[GGA-PBEsol] hexagonal MoZrHfN₃ [P6₃mc, #186], carbon at the nitrogen position (C(N)) (next to 3 Hf and 3 Mo), 1 in 24: substitution energy E_sub = 0.78 eV
[GGA-PBEsol] tetragonal Pd₆TiSc [P4/mmm, #123], gold at the palladium position (Au(Pd)) (next to 8 Pd and 4 Ti), 1 in 24 (remark: doubtful): substitution energy E_sub = -0.06 eV
[optB86b-vdW] hexagonal Cr₂W₂CN₃ [P6̄m2, #187], boron at the carbon position (B(C)), 1 in 4 (remark: doubtful: it includes the strain energy of another functional's geometry): substitution energy E_sub = -0.21 eV
[OFR2] tetragonal Co₃Ru₃WTi [P4̄m2, #115], zirconium at the titanium position (Zr(Ti)), 1 in 4 (remark: doubtful: it includes the strain energy of another functional's geometry): substitution energy E_sub = 0.39 eV
[PET-MAD-S 1.6 (machine-learned potential)] Ba2Cd2Sb3 [C2/m], In substituting for Cd (site 1 of 2), 1 in 8: substitution energy E_sub = 0.06 eV
[HSE] Hg2Zn3S5 [Cm], Au substituting for Zn (site 3 of 3), 1 in 9 (remark: doubtful: it includes the strain energy of another functional's geometry): substitution energy E_sub = 3.27 eV
[vdW-DF2] TiCo2Ga [Fm-3m], Zr substituting for Ti, 1 in 8 (remark: doubtful: it includes the strain energy of another functional's geometry): substitution energy E_sub = 0.37 eV
[SevenNet-l3i5+D3(BJ) (machine-learned potential)] Mg2Cd3Zn3S8 [Pm], Cu substituting for Mg (site 2 of 2), 1 in 4: substitution energy E_sub = 2.89 eV
[r²SCAN] monoclinic V₅S₈ [C2/m, #12], lutetium at the vanadium position (Lu(V)) (site 3 of 3), 1 in 10: substitution energy E_sub = -2.14 eV
[GGA-PBEsol] monoclinic La₃NTe₃ [C2/m, #12], carbon at the nitrogen position (C(N)), 1 in 4: substitution energy E_sub = 3.85 eV
[HSE] monoclinic SnSi₂Ge₃ [P2₁, #4], aluminum at the tin position (Al(Sn)), 1 in 4 (remark: doubtful: it includes the strain energy of another functional's geometry): substitution energy E_sub = 0.33 eV
[HSE] Zn3Ta2O8 [C2/c], H substituting for O (site 3 of 4), 1 in 16 (remark: doubtful: it includes the strain energy of another functional's geometry): substitution energy E_sub = 5.54 eV
[r²SCAN] tetragonal SnPt₉Mn₂ [P4/mmm, #123], vanadium at the manganese position, 1 in 4: substitution energy E_sub = -0.31 eV
[HSE] trigonal SnCuHf [P31m, #157], zinc at the copper position (Zn(Cu)), 1 in 9: substitution energy E_sub = 0.56 eV
[GGA-PBEsol] iridium, substitutional erbium dopant, 1 out of 27: substitution energy E_sub = -0.29 eV
[MACE-MPA-0 (machine-learned potential)] CaInB2O6 [R-3], Ga substituting for In, 1 in 4: substitution energy E_sub = -0.32 eV
[HSE] kesterite-type SnZnCu₂S₄, iron at the zinc position (Fe(Zn)), 1 in 4: substitution energy E_sub = 0.20 eV
[r²SCAN+D3(BJ)] hexagonal In₃As₂Sb [P6₃mc, #186], silicon at the arsenic position (Si(As)) (site 1 of 2), 1 in 12: substitution energy E_sub = 1.46 eV
[MS1] L12 Pt₃Mn, palladium at the manganese position (Pd(Mn)), 1 in 8 (remark: doubtful: it includes the strain energy of another functional's geometry): substitution energy E_sub = 2.14 eV
[GGA-PBEsol] orthorhombic Ag₃PS₄ [Pmn2₁, #31], bismuth at the phosphorus position (Bi(P)), 1 in 4: substitution energy E_sub = 1.65 eV
[PET-OMat-S (machine-learned potential)] orthorhombic PtSi, rhenium at the platinum position (Re(Pt)), 1 in 16: substitution energy E_sub = 0.82 eV
[HSE] trigonal Pb₂GeBr₆ [P3̄1m, #162], tin at the lead position (Sn(Pb)), 1 in 6 (remark: doubtful: it includes the strain energy of another functional's geometry): substitution energy E_sub = 0.64 eV
[r²SCAN] rhombohedral WZn₂MgO₆ [R3, #146], copper at the zinc position (Cu(Zn)) (3-fold site), 1 in 8 (remark: doubtful: the run may have ended in a false, metastable or unconverged electronic or spin state): substitution energy E_sub = 2.55 eV
[r²SCAN+D3(BJ)] monoclinic HfSe₃ [P2₁/m, #11], carbon at the selenium position (C(Se)) (site 1 of 3), 1 in 24: substitution energy E_sub = 3.77 eV